a-InGaZnO4 (low density, 5.24 g/cc), O atom (bonded to 1 In, 1 Ga and 1 Zn; 3.54 Å from the defect) at an O vacancy holding one H (charge -1; as H on metal; the missing O was bonded to 2 Ga and 2 Zn; nearest metals Ga at 1.8 Å, Zn at 2.5 Å, Ga at 2.9 Å, In at 3.3 Å and Zn at 3.5 Å) by LAK on r²SCAN geometries (remark: such values missed their lab check; a learned potential made the glass; it may ionize in a larger cell; metals trap two of the electrons, and in HSE06 such forms are almost never as stable as charge +1; includes a lasting rearrangement of the glass) => C_Q (e²qQ/h) of ¹⁷O 3.98 MHz